Computed values

MgO (Fm-3m) by r2SCAN (remark: doubtful) => mean nearest-neighbor separation 2.097 Å, mean Mg-site bond distance (CN = 6) 2.097 Å
SrSe2 (I4/mcm, no. 140), on the lattice of SrS2 by PBEsol => mean nearest-neighbor separation 2.585 Å, mean distance between the Se site and its first-shell neighbors 2.371 Å
B2 ScRu (Pm-3m), +3% biaxial strain in the (111) plane, other dimensions held by PBEsol => mean nearest-neighbor separation 2.744 Å, shortest Sc nearest-neighbour distance 2.744 Å, largest Sc–ligand distance in the first coordination shell 2.818 Å
CoNi3 (Cmmm), +2% biaxial strain in the (001) plane, other dimensions held by PBEsol => mean nearest-neighbor separation 2.439 Å, shortest Co nearest-neighbour distance 2.439 Å, largest Co–ligand distance in the first coordination shell 2.496 Å
HgCd2S2Se (P3m1, no. 156), on the lattice of HgZn2S2Se by PBEsol => mean nearest-neighbor separation 2.417 Å, mean Cd-site bond distance (CN = 4) 2.445 Å
ordered Sn0.5Si0.5O2 (I-4, no. 82), +1% biaxial strain in the (110) plane, other dimensions held by PBEsol => mean nearest-neighbor separation 1.686 Å, shortest O nearest-neighbour distance 1.635 Å, largest O–ligand distance in the first coordination shell 1.636 Å
ordered Cd0.5Zn0.5Se (P3m1, no. 156), on the lattice of CdZnS2 by PBEsol => mean nearest-neighbor separation 2.400 Å, mean Se-site bond distance (CN = 4) 2.430 Å
InNbS3, nanosheet, +0.75% biaxial strain in its plane by LDA => mean nearest-neighbor separation 2.384 Å, distance between the outermost atomic planes 6.180 Å, shortest In nearest-neighbour distance 2.491 Å, largest In–ligand distance in the first coordination shell 2.739 Å
KYZr2O6 (P4/mmm, no. 123), on the lattice of KLaZr2O6 by PBEsol => mean nearest-neighbor separation 2.209 Å, mean Y-site bond distance (CN = 12) 2.737 Å
ordered In0.5GaAl0.5O3 (R3, no. 146), +3% uniaxial strain along [1-100], other dimensions held by PBEsol => mean nearest-neighbor separation 1.950 Å, shortest In nearest-neighbour distance 2.095 Å, largest In–ligand distance in the first coordination shell 2.305 Å
VFeBr6, nanosheet, -0.8% biaxial strain in its plane by PBEsol (remark: not the ground state) => mean nearest-neighbor separation 2.411 Å, distance between the outermost atomic planes 2.775 Å, shortest Br nearest-neighbour distance 2.400 Å, largest Br–ligand distance in the first coordination shell 2.485 Å
ordered PbZr0.5Ti0.5O3 (Pmm2, no. 25), +1% biaxial strain in the (001) plane, other dimensions held by PBEsol => mean nearest-neighbor separation 2.038 Å, shortest Pb nearest-neighbour distance 2.467 Å, largest Pb–ligand distance in the first coordination shell 2.936 Å
ZnInAlO4 (Imma), +3.38% shear strain between [100] and [001] by r2SCAN => mean nearest-neighbor separation 1.967 Å, shortest In nearest-neighbour distance 2.119 Å, largest In–ligand distance in the first coordination shell 2.163 Å
MnPt (P4/mmm), +3% biaxial strain in the (001) plane, other dimensions held by PBEsol (remark: doubtful: the run may have ended in a false, metastable or unconverged electronic or spin state) => mean nearest-neighbor separation 2.720 Å, shortest Mn nearest-neighbour distance 2.720 Å, largest Mn–ligand distance in the first coordination shell 2.826 Å
ordered SnSe0.75S0.25 (Pm-3m, no. 221), on the lattice of Pb4Se3S by PBE => mean nearest-neighbor separation 3.086 Å, mean Sn-site bond distance (CN = 6) 3.086 Å
tungsten diselenide, nanosheet, on the lattice of WS2 by PBE => mean nearest-neighbor separation 2.526 Å, distance between the outermost atomic planes 3.461 Å, mean Se-site bond distance (CN = 3) 2.526 Å
ordered Sn0.25Ge0.25Si0.5O2 (Pm, no. 6), -2.25% biaxial strain in the (100) plane, other dimensions held by r2SCAN => mean nearest-neighbor separation 1.804 Å, shortest Sn nearest-neighbour distance 1.964 Å, largest Sn–ligand distance in the first coordination shell 2.035 Å
gallium phosphide, on the lattice of InP by PBE => mean nearest-neighbor separation 2.583 Å, mean Ga-site bond distance (CN = 4) 2.583 Å
LiScS2 (P3m1, no. 156), on the lattice of LiGaS2 by PBEsol => mean nearest-neighbor separation 2.304 Å
Cs2AgLaCl6 (Fm-3m, no. 225), on the lattice of Cs2AgAuCl6 by PBEsol => mean nearest-neighbor separation 2.707 Å, mean La-site bond distance (CN = 6) 2.610 Å
HfMo2C2Si (P3m1), on the lattice of HfTa2C2Si by PBE => mean nearest-neighbor separation 2.279 Å, mean distance between the Mo site and its first-shell neighbors 2.203 Å
Pt6CoNiSi8 (Cm), +3% biaxial strain in the (001) plane, other dimensions held by PBEsol => mean nearest-neighbor separation 2.385 Å, shortest Si nearest-neighbour distance 2.336 Å, largest Si–ligand distance in the first coordination shell 2.996 Å
tin dioxide (Pbcn, no. 60), on the lattice of TiO2 by PBE => mean nearest-neighbor separation 1.960 Å, mean Sn-site bond distance (CN = 6) 2.005 Å
Al2O3 (R-3), +2% uniaxial strain along [0001], other dimensions held by PBEsol => mean nearest-neighbor separation 1.862 Å, shortest O nearest-neighbour distance 1.844 Å, largest O–ligand distance in the first coordination shell 2.008 Å